Computed values

We ran r²SCAN+rVV10 on PtSnTe4 (P2/m) and found that its atomic volume is 28 Å3/atom.